4H-SiC [P63mc], Mo on Si's site, 4H polytype, charge 0, spin 1, on the quasi-cubic site of Si, about C3v symmetry, nucleus: C with 3 Si at 1.87 Å and 1 Mo at 2.07 Å, 2.07 Å from the atom with the most spin / r²SCAN on HSE06 geometries / net unpaired spin inside the atomic Voronoi polyhedron: 0.042 electrons
monoclinic HfO2 [P21/c], Sn on Hf's site next to W on Hf's site, charge 0, spin 1, about C1 symmetry, nucleus: W with 7 O at 2.02 to 2.19 Å, part of the defect and with the most spin / HSE / net unpaired spin inside the atomic Voronoi polyhedron: 1.510 electrons / s contribution to the site's PAW-sphere spin magnetisation: 0.071 electrons / integrated p spin density inside the atomic PAW sphere: 0.006 electrons / d-orbital spin population in the atom's PAW sphere: 1.435 electrons / f-orbital spin population in the atom's PAW sphere: 0.001 electrons